Simulation summary

- WNbCu6Te8 (No. 115), point defect Te_i⁰, 32-atom cell, from the pure elements: HSE06 (remark: doubtful: it includes the strain energy of another functional's geometry) formation energy 2.16 eV
- Al16Ni7Ti6 (No. 225): LDA (VWN) density of states within about 0.4 eV of the Fermi level 0.441 states/eV per atom
- (100)-oriented RuMnBaP2 surface (No. 119), 5.8 Å film: rMS-RPBEl work function 3.36 eV
- Ni5Ba6O15 (No. 155), point defect Co_Ni (site 2 of 3), 1 in 5: TASK net spin moment of the cell 2.998 μB, largest spin moment on one atom 1.751 μB
- (100)-oriented Fr2AsOF5 surface (No. 107), 6.4 Å film: HSE06 electron affinity 1.61 eV
- (110)-oriented Al2GeS surface (No. 122), 5.9 Å film: WC work function 4.91 eV
- ScCr2W3 (Cm): r²SCAN+rVV10 calculated band gap 0.00 eV
- V2La2SrBaO8 (No. 38): MACE-MPA-0 (machine-learned potential) volume 14.4 Å³ per atom
- HgZn2MgSTe3 (No. 38): r2SCAN electron effective mass 0.08 electron masses
- Ga3AlAu2Rh4Mn2Ti4 (No. 42): PBEsol density of states within about 0.4 eV of the Fermi level 0.480 states/eV per atom, energy of mixing from Ti2MnRh2AuGa2 and Ti2MnRh2AuAl2 in the P-4m2 structure 0.280 meV/atom
- GaIn3P2Sb2 (No. 160), point defect Ga_In⁰ (next to 4 P), 32-atom cell, from the pure elements: PBEsol formation energy 0.00 eV
- CaTl2O4 (Cmcm), neutral Tl vacancy, 42-atom cell: HISS (remark: doubtful) calculated widest gap near the Fermi level 0.733 eV
- Al9YCa2 (No. 166): PBEsol (remark: doubtful) density of states within about 0.4 eV of the Fermi level 0.407 states/eV per atom
- Zr2O (Pnnm): HSE06 density of states within about 0.2 eV of the Fermi level 0.282 states/eV per atom
- (010)-oriented Ag5Au6Ge surface (No. 12), 13.0 Å film: HSE12s (remark: doubtful: it includes the strain energy of another functional's geometry) surface energy 0.90 J/m²
- BaRu2O6 (Pbam), (100) surface, 12.0 Å film: HSE06 work function 4.96 eV
- (10-10)-oriented Al3NiTi2 surface (No. 194), 8.8 Å film: r2SCAN (remark: doubtful) work function 4.07 eV
- (100)-oriented PtZr2Ge surface (No. 11), 10.2 Å film: vdW-DF3-opt1 density of states within about 0.2 eV of the Fermi level 0.731 states/eV per atom
- PdSrSb (No. 109), point defect Ca_Sr, 1 in 10: PBEsol substitution energy 0.19 eV
- MoWNb2Si8 (No. 35), point defect W_Si⁰ (next to 1 Mo, 4 Nb and 5 Si), 36-atom cell: r2SCAN density of states within about 0.4 eV of the Fermi level 0.267 states/eV per atom
- aluminum selenide, film, in (110) orientation,, about 7 Å thick, with S for the outermost Se: HSE06 ionization energy 7.11 eV
- Co2MnTa (No. 225), point defect V_Mn⁰, 32-atom cell, from the pure elements: PBEsol formation energy 2.04 eV
- ZrSe5 (No. 63): PET-OMAD-S+D3(BJ) (machine-learned potential) bulk modulus 38 GPa
- Ru2As3P (No. 6), point defect Co_Ru (next to 5 As and 1 P), 1 in 8: r2SCAN lattice constant a 5.328 Å, lattice constant b 2.977 Å, lattice constant c 6.105 Å, mean distance from the doped site to its 6 nearest neighbours 2.394 Å, change in volume per atom -0.868 %
- Zr4ScN5 (No. 87): r²SCAN+SOC density of states within about 0.2 eV of the Fermi level 0.274 states/eV per atom
- Ruddlesden–Popper Ti2Sr3O7, point defect Na_Sr (12-fold site), 1 in 6: r2SCAN substitution energy 5.04 eV
- (11-20)-oriented Zr3HfSb2P2 surface (No. 156), 5.7 Å film: AM05 work function 3.81 eV
- V2Nb2CN3 (No. 156): SevenNet-l3i5 (machine-learned potential) (remark: without LO-TO splitting) highest zone-center phonon 853 cm⁻¹
- beta-indium monoselenide (No. 194), point defect Zn_Se, 1 in 16: HSE06+D3(BJ) calculated gap between filled and empty levels 0.000 eV
- CoFe6, film, in (11-20) orientation,, about 10 Å thick ({321} on the underlying cubic axes), with Mn for the outermost Fe: HSE06 density of states within about 0.2 eV of the Fermi level 0.332 states/eV per atom, spin polarisation near the Fermi level -31.99 %, largest spin moment on one atom 3.913 μB
- RuNi (P3m1): HSE06 (remark: doubtful: it includes the strain energy of another functional's geometry) formation energy 0.25 eV per atom
- Pt3Ni5Rh6 (No. 38): PET-OMat-S (machine-learned potential) transverse speed of sound in a polycrystal 2.736 km/s, elastic Debye temperature 383.5 K